First-principles data

Crystal  Symmetry  System  Functional  Occupied surface-state energy relative to the VBM [eV]  Direction-averaged surface stress (tensile positive) [N/m]
NaGdSe2  R-3m  (10-11) surface, top layer half a layer of Na, then Se  r2SCAN+rVV10  0.10  0.1